Computed values

Task: estimate the r2SCAN+rVV10 result for Au on Cd's site in wurtzite CdS [P63mc].
Answer: distance from the Au atom to its nearest neighbour, S (charge 0) 2.38 Å and displacement of the Au atom from the lattice site (charge 0) 0.48 Å